Calculated properties

r²SCAN run on Ge (space group Fd-3m), fully relaxed (111)[11-2] shear deformation (remark: this method missed its lab check) finished: ideal shear strength (ISS) taken as the first peak in true stress = 6.26 GPa, ratio of ideal shear strength to shear modulus = 0.135